Calculated properties

* AgNiF3 [No. 62]: r²SCAN+U mean phonon frequency (Ag) 84 cm-1, mean phonon frequency (Ni) 233 cm-1, mean phonon frequency (F) 269 cm-1